Computed values

MoOCl<sub>4</sub>* → MoCl<sub>4</sub>* + O* on Mo(321) precovered with 7.2 CH<sub>3</sub>/nm² (1.11 nm² of surface per periodic cell) was studied in RPBE//rev-vdW-DF2 (remark: the barrier may be too high, as the path starts above the reactants' lowest state; the layer rearranges into a higher form than its reference, and a lower one may exist; the search may have missed a lower arrangement of the layer; any barrier to entering the layer is left out), where its energy of the transition state relative to the gas-phase reactant equals 1.58 eV.
Within RPBE//rev-vdW-DF2, the reaction HCOOH* → HCO* + OH* on Ir(211) precovered with 1.6 acac per nm² (1.82 nm² cell, acac: acetylacetonate) (remark: the layer has a lower arrangement that the search missed; counts from the reactant's rearranged layer; the top may be too high, as its layer is in a higher form than the reactant's; the search may have missed a lower arrangement of the layer; any barrier to entering the layer is left out) is found to have an energy of the transition state relative to the gas-phase reactant of 0.56 eV.
RuOF<sub>4</sub>(a) → RuOF<sub>3</sub>(a) + F(a) on the Ru(0001) surface with a preadsorbed zinc density of 15.7 atoms/nm² (1.02 nm² of surface per periodic cell) was studied in RPBE//rev-vdW-DF2 (remark: the barrier may be far too high, as the path may not begin at the reactant's lowest pose), where its energy of the transition state relative to the gas-phase reactant equals -0.69 eV.
*RhH(CO)<sub>4</sub> → *Rh(CO)<sub>4</sub> + *H on Rh(111) predosed with hydrogen to 9.9 atoms nm⁻² (1.01 nm² of surface per periodic cell) was studied in optB88-vdW//rev-vdW-DF2 (remark: the same calculation in rev-vdW-DF2 missed its lab check on clean surfaces' barriers), where its energy of the transition state relative to the gas-phase reactant equals -3.35 eV.